- MgCuAs (space group Pnma): DFT-HSE06 calculated energy band gap 0.45 eV
- ZrMo2O8 (space group C2/m): DFT-HSE06 calculated energy band gap 4.27 eV